First-principles data

Q: What does r2SCAN+U+rVV10 give for FeMnGeO4 in Pnma, orthorhombic?
A: The bulk modulus is 131 GPa.

Task: estimate the r2SCAN+rVV10 result for GdBrF in P63mc, hexagonal.
Answer: bulk modulus 50 GPa